Computed values

VSnPt₂Se₈ (vanadium tin platinum selenide) (#12), ultrathin sheet, 1L by BEEF-vdW (remark: doubtful: differences from other cells or methods may come from unequal k-meshes, smearings or other settings) -> spin polarisation near the Fermi level 80.53 %
NbVO₄ (niobium vanadium oxide) (#63) by r2SCAN -> spin polarisation near the Fermi level 99.99 %, largest spin moment on one atom 1.839 μB
NiCu (P63/mmc), neutral Cu-on-Ni antisite, 36-atom cell by r2SCAN+rVV10 -> spin polarisation near the Fermi level -40.86 %, largest spin moment on one atom 0.352 μB
Cr₂MoVN₄ (chromium molybdenum vanadium nitride) (#187), (11-20) surface plane, slab thickness = 4.1 Å by r2SCAN (remark: doubtful: the run may have ended in a false, metastable or unconverged electronic or spin state) -> spin polarisation near the Fermi level 30.70 %